When the etch step (*Si)2(*SiH)Si(OH) + H2O(g) + H2O(g) → (*Si)2Si(OH)2 + *SiH2 + H2O(g) (H2O breaking the Si-Si dimer bond, with a second H2O as the proton's relay) on (2×1)-reconstructed Si(100) with OH/H-capped dimers (one of each per dimer), every OH on the same side of the row (1.18 nm² cell) is calculated with RPBE//r2SCAN+rVV10 (remark: r2SCAN+rVV10 missed its lab check on barriers; a higher saddle may lie on the way), the activation barrier (from the adsorbed state) is 2.04 eV, the transition-state energy (relative to the separated reactants) is 1.40 eV and the reverse barrier (from the adsorbed products) is 1.63 eV.
We ran RPBE//r2SCAN+rVV10 on the reaction O-H* + Ir(EtCp)(cod) → O-Ir(cod)* + EtCpH (first ligand exchange; cod = 1,5-cyclooctadiene) on α-cristobalite SiO2(101) with single silanols (one OH per surface Si) at 4.9 per nm² (1.63 nm² cell) (remark: r2SCAN+rVV10 missed its lab check on barriers; the saddle may be that of another motion) and found that its activation barrier (from the adsorbed state) is 1.25 eV, its transition-state energy (relative to the separated reactants) is 1.63 eV, its reverse barrier (from the adsorbed products) is 0.15 eV and its overall barrier (largest rise from any state to a later one, desorption included) is 2.04 eV.